Simulation summary

| Compound | Case | Theory | Remark | log10(R_Ru(0001)/R_SiO2) for uptake at 150 °C | log10(R_Ru(0001)/R_SiO2) for uptake at 250 °C | log10(R_Ru(0001)/R_SiO2) for uptake at 350 °C |
|---|---|---|---|---|---|---|
| clean Ru(0001) surface versus an a-SiO2 surface with 4.1 OH groups per nm² | initial uptake of HfCl4 after the inhibitor butanal (100 Pa; a full layer wherever it stays), p_precursor = 10 Pa | transition-state theory on r2SCAN+rVV10 (no better than guessing on published processes) | this method missed its lab check on sticking probabilities; first steps on ideal surfaces, not a film's selectivity; one patch of a glass that a learned potential made; the slab has a lower form; this approach missed its lab check on selectivity; uptake on Ru(0001) is rough | -2.6 | -3.0 | -3.2 |